Simulation summary

When O interstitial in low-density amorphous InGaZnO4 (4.75 g/cm³) (charge 0, as a peroxide ion, with O bonded to Ga at 1.91 Å, In at 2.21 Å, and O bonded to Zn at 2.06 Å, In at 2.22 Å) is calculated with r2SCAN meta-GGA (remark: a learned potential made the glass), the distance between the two bonded oxygen atoms is 1.479 angstrom, the largest harmonic vibrational wavenumber with only the defect atoms free to move is 889 cm-1 and the mean Bader atomic charge QB of the specified O atoms is -0.71 e.